Simulation summary

Calculations on HfTaNbWSi2 (#38) with r²SCAN yield an energy of formation of -0.53 eV/atom.